Relaxed structures from a DFT study of Be on Ga's site next to Ti on Ga's site in Ga2O3 (C2/m); at a 4-fold site of Ga and a 6-fold site of Ga

They can include metastable forms, forms that only their symmetry keeps from distorting, and reference structures, such as a clean host or a free molecule. Many lattices were held, and may come from another functional. Learned potentials proposed many of the starting structures, and made any amorphous part.

A supercell with the defect (1 Be, 30 Ga, 48 O and 1 Ti atoms), relaxed in r2SCAN:
80
Lattice="-7.5171 -1.5199 5.6388 -6.1283 7.5996 -0.0022 -4.7395 -7.5996 -5.6432" pbc="T T T"
O -8.849 -3.038 -5.29
Ga -6.959 -6.082 -4.595
Ga -6.959 -3.044 -4.6
O -5.051 -6.082 -4.274
O -11.171 -1.522 -4.269
Ga -4.089 -4.552 -3.982
Ga -10.164 -3.031 -3.962
Ga -10.183 0 -3.988
O -7.311 -7.599 -3.416
O -7.304 -4.554 -3.426
O -7.305 -1.507 -3.438
O -9.696 -6.09 -2.184
O -9.689 -3.037 -2.192
O -3.587 -1.495 -2.203
O -9.693 -0.003 -2.225
O -9.699 3.074 -2.229
Ga -12.956 -3.051 -1.677
Ga -6.805 -1.403 -1.666
Ga -6.818 -4.525 -1.648
Ga -12.936 0.025 -1.647
Ga -6.786 4.463 -1.59
Be -6.748 1.521 -1.509
O -11.959 -4.577 -1.37
O -5.847 -2.977 -1.378
O -11.964 -1.522 -1.371
O -5.888 0.159 -1.388
O -11.934 1.547 -1.371
O -5.88 2.89 -1.376
Ga -3.937 -3.021 -1.051
Ga -10.049 -1.509 -1.052
Ga -9.967 1.533 -1.082
Ga -10.067 -7.613 -1.046
Ga -10.04 -4.561 -1.041
Ga -3.988 0.025 -1.046
O -14.298 -3.042 -0.364
O -8.155 -1.511 -0.366
O -8.074 1.526 -0.426
O -8.171 4.562 -0.355
O -8.158 -4.558 -0.337
O -14.285 0.016 -0.323
O -2.054 -0.012 -0.346
O -10.204 0.006 0.336
O -10.207 3.034 0.33
O -10.207 -6.096 0.402
O -10.21 -3.056 0.368
O -16.335 -1.496 0.371
O -4.11 -1.515 0.354
O -4.09 1.52 0.372
Ga -8.31 -3.025 1.011
Ga -8.297 0.023 0.991
Ga -8.301 3.017 0.995
Ga -8.348 6.082 1.049
Ga -14.452 -1.532 1.058
Ti -14.467 1.44 1.223
O -12.566 -4.542 1.359
O -6.414 -3.063 1.384
O -12.545 -1.504 1.367
O -6.409 -0.009 1.397
O -12.54 1.506 1.376
O -6.41 3.046 1.397
Ga -11.56 -3.032 1.66
Ga -5.427 -1.533 1.677
Ga -11.503 -0.014 1.675
Ga -5.428 1.518 1.674
Ga -11.511 3.035 1.651
O -8.648 -4.603 2.233
O -8.676 -1.527 2.181
O -8.685 1.518 2.181
O -8.7 4.542 2.193
O -14.741 0.039 2.32
O -11.019 -0.002 3.436
O -11.112 3.01 3.437
O -11.08 6.065 3.45
Ga -8.248 -1.552 3.969
Ga -8.237 1.504 3.966
O -7.239 -0.024 4.271
O -13.361 4.522 4.261
Ga -11.494 1.487 4.594
Ga -11.446 4.542 4.593
O -9.568 1.523 5.286

A supercell with the defect (1 Be, 30 Ga, 48 O and 1 Ti atoms), relaxed in HSE06:
80
Lattice="-7.5171 -1.5199 5.6388 -6.1283 7.5996 -0.0022 -4.7395 -7.5996 -5.6432" pbc="T T T"
O -8.845 -3.037 -5.281
Ga -6.954 -6.082 -4.594
Ga -6.955 -3.045 -4.599
O -5.043 -6.08 -4.277
O -11.162 -1.518 -4.274
Ga -4.09 -4.552 -3.981
Ga -10.169 -3.03 -3.966
Ga -10.184 0.003 -3.989
O -7.286 -7.597 -3.415
O -7.281 -4.552 -3.425
O -7.281 -1.505 -3.439
O -9.722 -6.091 -2.186
O -9.713 -3.033 -2.195
O -3.612 -1.495 -2.204
O -9.716 0 -2.224
O -9.724 3.075 -2.226
Ga -12.948 -3.048 -1.675
Ga -6.804 -1.402 -1.664
Ga -6.811 -4.522 -1.647
Ga -12.928 0.028 -1.646
Ga -6.786 4.459 -1.591
Be -6.747 1.524 -1.507
O -11.964 -4.576 -1.364
O -5.853 -2.975 -1.372
O -11.969 -1.519 -1.366
O -5.893 0.157 -1.383
O -11.94 1.55 -1.366
O -5.883 2.893 -1.365
Ga -10.07 -7.616 -1.051
Ga -10.052 -1.506 -1.051
Ga -9.967 1.535 -1.08
Ga -10.043 -4.558 -1.046
Ga -3.941 -3.02 -1.05
Ga -3.992 0.026 -1.049
O -14.299 -3.042 -0.375
O -8.158 -1.509 -0.373
O -2.055 -0.014 -0.356
O -8.078 1.528 -0.428
O -8.173 4.56 -0.363
O -8.161 -4.555 -0.348
O -14.285 0.018 -0.333
O -10.203 0.004 0.349
O -10.206 3.034 0.345
O -10.201 -6.097 0.414
O -10.208 -3.057 0.379
O -16.331 -1.495 0.38
O -4.107 -1.516 0.365
O -4.087 1.519 0.381
Ga -8.308 -3.025 1.011
Ga -8.295 0.022 0.997
Ga -8.298 3.018 0.999
Ga -8.343 6.084 1.049
Ga -14.448 -1.536 1.054
Ti -14.467 1.436 1.214
O -12.559 -4.544 1.356
O -6.41 -3.064 1.379
O -12.542 -1.506 1.363
O -6.404 -0.01 1.393
O -12.54 1.504 1.371
O -6.403 3.048 1.394
Ga -11.521 3.032 1.649
Ga -11.565 -3.034 1.659
Ga -5.433 -1.534 1.673
Ga -11.513 -0.015 1.673
Ga -5.434 1.518 1.669
O -8.628 -4.616 2.23
O -8.652 -1.532 2.185
O -8.659 1.517 2.185
O -8.672 4.546 2.195
O -14.724 0.052 2.312
O -11.043 -0.002 3.432
O -11.133 3.008 3.434
O -11.105 6.062 3.447
Ga -8.241 -1.556 3.973
Ga -8.23 1.504 3.97
O -7.244 -0.025 4.276
O -13.367 4.517 4.265
Ga -11.497 1.485 4.591
Ga -11.449 4.537 4.589
O -9.568 1.522 5.278

A supercell with the defect (1 Be, 30 Ga, 48 O and 1 Ti atoms), relaxed in PBEsol:
80
Lattice="-7.5171 -1.5199 5.6388 -6.1283 7.5996 -0.0022 -4.7395 -7.5996 -5.6432" pbc="T T T"
O -8.849 -3.037 -5.291
Ga -6.958 -6.082 -4.593
Ga -6.958 -3.044 -4.598
O -5.049 -6.082 -4.274
O -11.168 -1.521 -4.269
Ga -4.089 -4.552 -3.982
Ga -10.165 -3.031 -3.96
Ga -10.184 0 -3.987
O -7.316 -7.599 -3.415
O -7.31 -4.553 -3.425
O -7.309 -1.506 -3.439
O -9.691 -6.09 -2.184
O -9.684 -3.037 -2.192
O -3.582 -1.497 -2.203
O -9.688 -0.004 -2.225
O -9.694 3.074 -2.23
Ga -12.954 -3.051 -1.68
Ga -6.803 -1.405 -1.667
Ga -6.819 -4.526 -1.648
Ga -12.936 0.026 -1.646
Ga -6.783 4.464 -1.587
Be -6.757 1.521 -1.53
O -11.962 -4.578 -1.37
O -5.85 -2.979 -1.378
O -11.968 -1.521 -1.371
O -5.89 0.156 -1.39
O -11.935 1.548 -1.37
O -5.882 2.892 -1.376
Ga -3.94 -3.022 -1.054
Ga -10.051 -1.509 -1.054
Ga -9.967 1.533 -1.085
Ga -10.068 -7.612 -1.048
Ga -10.041 -4.562 -1.041
Ga -3.993 0.024 -1.049
O -14.297 -3.041 -0.364
O -8.155 -1.511 -0.367
O -8.075 1.526 -0.427
O -8.171 4.561 -0.355
O -8.158 -4.563 -0.333
O -14.283 0.022 -0.319
O -2.055 -0.013 -0.347
O -10.206 0.005 0.335
O -10.208 3.035 0.33
O -10.203 -6.098 0.405
O -10.21 -3.057 0.369
O -16.333 -1.493 0.373
O -4.111 -1.516 0.354
O -4.091 1.519 0.372
Ga -8.308 -3.024 1.011
Ga -8.297 0.023 0.992
Ga -8.3 3.016 0.996
Ga -14.449 -1.532 1.06
Ga -8.348 6.082 1.052
Ti -14.465 1.439 1.228
O -12.564 -4.543 1.359
O -6.412 -3.063 1.385
O -12.543 -1.503 1.367
O -6.408 -0.009 1.399
O -12.54 1.506 1.376
O -6.408 3.047 1.398
Ga -11.562 -3.033 1.662
Ga -5.428 -1.532 1.678
Ga -11.502 -0.013 1.676
Ga -5.429 1.518 1.675
Ga -11.511 3.035 1.651
O -8.646 -4.605 2.232
O -8.68 -1.528 2.18
O -8.692 1.517 2.18
O -8.704 4.541 2.192
O -14.735 0.041 2.336
O -11.014 -0.002 3.436
O -11.106 3.011 3.437
O -11.074 6.067 3.45
Ga -8.249 -1.552 3.967
Ga -8.238 1.504 3.965
O -7.242 -0.023 4.271
O -13.362 4.524 4.26
Ga -11.498 1.488 4.591
Ga -11.446 4.543 4.59
O -9.569 1.523 5.286

A supercell with the defect (1 Be, 30 Ga, 48 O and 1 Ti atoms), relaxed in RPBE:
80
Lattice="-7.5171 -1.5199 5.6388 -6.1283 7.5996 -0.0022 -4.7395 -7.5996 -5.6432" pbc="T T T"
O -8.863 -3.039 -5.303
Ga -6.971 -6.083 -4.583
Ga -6.97 -3.044 -4.59
O -5.061 -6.084 -4.263
O -11.18 -1.526 -4.256
Ga -4.091 -4.552 -3.984
Ga -10.159 -3.032 -3.955
Ga -10.184 -0.003 -3.988
O -7.367 -7.6 -3.403
O -7.359 -4.553 -3.417
O -7.359 -1.508 -3.431
O -9.643 -6.091 -2.188
O -9.633 -3.041 -2.196
O -3.531 -1.495 -2.211
O -9.639 -0.009 -2.237
O -9.644 3.076 -2.245
Ga -12.962 -3.053 -1.683
Ga -6.807 -1.399 -1.67
Ga -6.826 -4.526 -1.647
Ga -12.943 0.027 -1.643
Ga -6.783 4.463 -1.585
Be -6.762 1.521 -1.541
O -11.954 -4.581 -1.381
O -5.843 -2.977 -1.394
O -11.961 -1.523 -1.385
O -5.886 0.166 -1.405
O -11.924 1.548 -1.387
O -5.879 2.884 -1.392
Ga -10.06 -7.61 -1.052
Ga -3.93 -3.023 -1.067
Ga -10.042 -1.512 -1.062
Ga -3.987 0.024 -1.057
Ga -9.951 1.531 -1.102
Ga -10.031 -4.565 -1.045
O -14.288 -3.04 -0.351
O -8.144 -1.514 -0.356
O -8.055 1.526 -0.434
O -8.146 -4.572 -0.314
O -14.275 0.024 -0.298
O -2.048 -0.013 -0.333
O -8.163 4.565 -0.344
O -4.124 -1.514 0.34
O -10.214 0.008 0.319
O -10.216 3.032 0.31
O -10.208 -6.1 0.4
O -10.218 -3.059 0.357
O -16.343 -1.493 0.364
O -4.102 1.52 0.362
Ga -8.314 -3.025 1.022
Ga -8.303 0.024 0.992
Ga -8.307 3.015 0.995
Ga -14.458 -1.53 1.075
Ga -8.362 6.082 1.063
Ti -14.476 1.439 1.248
O -12.574 -4.54 1.369
O -6.415 -3.063 1.398
O -12.547 -1.502 1.377
O -6.417 -0.009 1.415
O -12.548 1.508 1.386
O -6.417 3.047 1.413
Ga -11.554 -3.032 1.663
Ga -5.42 -1.531 1.683
Ga -11.493 -0.012 1.679
Ga -5.425 1.519 1.679
Ga -11.499 3.035 1.652
O -8.688 -4.599 2.243
O -8.728 -1.525 2.184
O -8.739 1.518 2.179
O -8.758 4.537 2.197
O -14.767 0.039 2.363
O -10.966 -0.001 3.431
O -11.058 3.011 3.432
O -11.023 6.07 3.446
Ga -8.26 -1.551 3.965
Ga -8.249 1.503 3.959
O -13.354 4.527 4.248
O -7.236 -0.023 4.26
Ga -11.493 1.489 4.584
Ga -11.436 4.546 4.583
O -9.561 1.524 5.298
